First-principles data

compound, symmetry, method, result
WTa7N8, P-3m1, DFT (r2SCAN), density of states within about 0.4 eV of the Fermi level 0.293 states/eV per atom; highest zone-centre vibration of the computed cell 613.9 cm⁻¹; energy of mixing from WN and TaN in the P63mc structure -7.339 meV/atom
GaInSb2P4, Amm2, LAK, density of states within about 0.4 eV of the Fermi level 0.237 states/eV per atom